{"formula": "Fe2O3·2H2O", "sg": "C2", "xc": "GGA-PBE", "net spin moment [μB per atom]": 0.00}
{"formula": "La2CCl2", "sg": "P-3m1", "xc": "r2SCAN+D4", "net spin moment [μB per atom]": 0.00}
{"formula": "Pr6Fe13Ge", "sg": "I4/mcm", "xc": "r²SCAN", "remark": "4f moments left out", "net spin moment [μB per atom]": 0.00}
{"formula": "BeGeF4", "sg": "P21/m", "xc": "HSE06+D3", "net spin moment [μB per atom]": 0.00}
{"formula": "EuNi4B4", "sg": "P42/n", "xc": "GGA-PBE", "net spin moment [μB per atom]": 0.00}
{"formula": "ThNbN2", "sg": "R-3m", "xc": "r²SCAN", "net spin moment [μB per atom]": 0.00}
{"formula": "LiNi3O4", "sg": "I4/mmm", "xc": "r²SCAN", "net spin moment [μB per atom]": 0.00}
{"formula": "Li4BeN2", "sg": "R-3m", "xc": "GGA-PBE", "net spin moment [μB per atom]": 0.00}
{"formula": "Cs3W2I9", "sg": "R3m", "xc": "r2SCAN+rVV10", "net spin moment [μB per atom]": 0.29}
{"formula": "thiophosphoryl fluoride", "sg": "P21/c", "xc": "r2SCAN+D4", "net spin moment [μB per atom]": 0.00}
{"formula": "Rb3NaW2O8", "sg": "P-3m1", "xc": "HSE", "net spin moment [μB per atom]": 0.00}
{"formula": "NaTmS2", "sg": "R-3m", "xc": "r²SCAN", "remark": "4f moments left out", "net spin moment [μB per atom]": 0.00}
{"formula": "Tm2YbMg", "sg": "Fm-3m", "xc": "GGA-PBE", "remark": "4f moments left out", "net spin moment [μB per atom]": 0.00}
{"formula": "Tl2HgO2", "sg": "Pnnm", "xc": "rev-vdW-DF2", "net spin moment [μB per atom]": 0.00}
{"formula": "La2OCl4", "sg": "P21/m", "xc": "r2SCAN+rVV10", "net spin moment [μB per atom]": 0.00}
{"formula": "Ba5P4", "sg": "Cmce", "xc": "r2SCAN+rVV10", "net spin moment [μB per atom]": 0.00}
{"formula": "Zr7Zn2Te2", "sg": "Imm2", "xc": "r²SCAN", "net spin moment [μB per atom]": 0.00}
{"formula": "Ca2Ir2Ge", "sg": "Immm", "xc": "GGA-PBE", "net spin moment [μB per atom]": 0.00}
{"formula": "NaLiH3", "sg": "Pm-3m", "xc": "r²SCAN", "net spin moment [μB per atom]": 0.00}
{"formula": "Ba2PdBr2", "sg": "P-3m1", "xc": "optB86b-vdW", "net spin moment [μB per atom]": 0.00}
{"formula": "Fe5(OH)3F7", "sg": "P1", "xc": "r2SCAN+U", "remark": "the magnetic order is undecided", "net spin moment [μB per atom]": 0.67}
{"formula": "Al2HfS4", "sg": "P-3m1", "xc": "r2SCAN+rVV10", "net spin moment [μB per atom]": 0.00}
{"formula": "LiCuPO4", "sg": "I-4", "xc": "vdW-DF3-opt2", "remark": "the magnetic order is undecided", "net spin moment [μB per atom]": 0.14}
{"formula": "Ho2Hg", "sg": "Pnma", "xc": "r²SCAN", "remark": "4f moments left out", "net spin moment [μB per atom]": 0.00}
{"formula": "Na4EuSi2S6", "sg": "C2/m", "xc": "GGA-PBE", "net spin moment [μB per atom]": 0.54}
{"formula": "FeOsO4", "sg": "I41md", "xc": "r2SCANh", "net spin moment [μB per atom]": 0.00}
{"formula": "YBiBr6", "sg": "R3", "xc": "GGA-PBE", "net spin moment [μB per atom]": 0.00}
{"formula": "Ba3Ir(CN)3", "sg": "R-3c", "xc": "r²SCAN", "net spin moment [μB per atom]": 0.00}
{"formula": "SrRh2Ga2", "sg": "I4/mmm", "xc": "r²SCAN", "net spin moment [μB per atom]": 0.00}
{"formula": "Mg2MnZn3", "sg": "R-3m", "xc": "r²SCAN", "net spin moment [μB per atom]": 0.00}
{"formula": "EuIrIn4", "sg": "Cmcm", "xc": "r²SCAN", "net spin moment [μB per atom]": 0.00}
{"formula": "Ti2SnB2", "sg": "P-6m2", "xc": "GGA-PBE", "net spin moment [μB per atom]": 0.00}